Computed values

vdW-DF-cx gives V$_\text{O}$ (q = 0) (6-fold site) in barium strontium tantalum oxide Ba$_3$SrTa$_2$O$_9$ (space group P$\bar{3}$m1, no. 164) (30-atom supercell, referenced to the pure elements) (remark: doubtful: it includes the strain energy of another functional's geometry) an E$_f$ of 6.46 eV.
MACE-MPA-0 (machine-learned potential) gives a neutral Si vacancy (next to 3 Ge, 5 Mo and 2 Si) in Mo3GeSi5 (space group Fmm2) (27-atom cell, from the pure elements) an E$_f$ of 1.92 eV.
SevenNet-l3i5+D3(BJ) (machine-learned potential) predicts that a neutral Ga-on-Te antisite (next to 3 In) in In3GaTe2Se2 (space group P3m1) (32-atom cell, from the pure elements) has an E$_f$ of 1.54 eV.
DFT (PBEsol) gives V$_\text{Zn}$ (q = 0) in nickel zinc germanide Ni$_2$ZnGe (space group Fm$\bar{3}$m, no. 225) (32-atom supercell, referenced to the pure elements) an E$_f$ of 0.72 eV.